Computed values

With DFT (PBEsol), we obtain for BaAg2SiSe4 (space group I-42m) (remark: without LO-TO splitting) a top zone-centre optical mode of 404 cm⁻¹.